First-principles data

hybrid DFT (HSE06) run on interstitial Zn near the interface of amorphous SiO2 on amorphous InGaZnO4 (model 2), 0.7 Å into the amorphous SiO2 from interface 1, bonded to 4 O at charge +2, bonded to 4 O at charge 0 (remark: one site in one model; a metastable level; includes a wider rearrangement of the stack; this method missed its lab check; includes rebonding) finished: vertical level above valence band of amorphous InGaZnO4 (charge +1 to 0) = 3.25 eV, relaxation energy after the vertical transition (charge +1 to 0) = 1.22 eV, vertical level above valence band of amorphous InGaZnO4 (charge 0 to +1) = 0.67 eV, relaxation energy after the vertical transition (charge 0 to +1) = 1.35 eV, mass-weighted displacement ΔQ between the charge states (+1/0) = 15.6 amu^½ Å